Simulation summary

HSE06 gives cubic ordered Hf0.75Ti0.25RhSb (P-43m, #215) a volume per atom of 19.9 Å3/atom.